Computed values

formula & space group & functional & remark & E$_{mix}$ (ref. ZnGeP$_2$ and ZnGeAs$_2$, both I$\bar{4}$2d) [meV per atom] \\
\hline
ZnGeAsP & #24 & HSEsol & doubtful: it includes the strain energy of another functional's geometry & 6.696 \\